| Compound | Symmetry | Method | Result |
|---|---|---|---|
| V5C2 | C2/c | r2SCAN | closest V–C contact distance 2.05 Å |
| AgC3N2H6S | P-1 | r2SCAN+rVV10 | mean Bader basin volume V_Bader of Ag 21.3 Å3; mean Bader basin volume V_Bader of C 8.6 Å3; mean Bader basin volume V_Bader of N 15.8 Å3; mean Bader basin volume V_Bader of H 5.3 Å3; mean Bader basin volume V_Bader of S 26.5 Å3 |
| Ir3Si7Y | R-3c | r2SCAN | optical absorption per unit volume of a small spherical particle in water between 400 and 700 nm 6.2 μm²/μm³; optical absorption per unit volume of a small spherical particle in water between 700 and 1350 nm 1.5 μm²/μm³ |
| INRb | P21/c | r2SCAN+rVV10 | enthalpy of formation -1.11 eV per atom |
| C15H12N2O6 | P-1 | r2SCAN+rVV10 shifted to the HSE06 gap | n(589 nm) at 53° from the b axis 1.62; refractive index (589 nm, 33° from c) 1.89; refractive index at 589 nm for light polarized at 24° to a 1.89 |
| Al2NiYb | Cmcm | r2SCAN | Yb 5d contribution to N(E_F) in states per eV per Yb atom 0.56; Yb 4f contribution to N(E_F) in states per eV per Yb atom 3.14; Ni 3d contribution to N(E_F) in states per eV per Ni atom 0.32; Al 3p contribution to N(E_F) in states per eV per Al atom 0.40 |
| ScAlIrO6 | P-31c | r2SCAN | shear modulus μ 94.1 GPa; Young's modulus E 242 GPa; Poisson's ratio ν 0.28; density 6.22 g/cm³; incompressibility K 181 GPa; Ranganathan–Ostoja-Starzewski anisotropy index 0.27 |
| BrPSrZn | R-3m | r2SCAN+rVV10 | electron effective mass for density of states calculations 0.54 m₀; conduction-band effective DOS at 300 K 9.9e+18 cm⁻³; splitting between the lowest and second-lowest conduction bands 1.17 eV; valence-band hole effective mass 0.90 m₀; hole density-of-states effective mass 2.2 m₀; effective valence band density of states (300 K) 8.4e+19 cm⁻³ |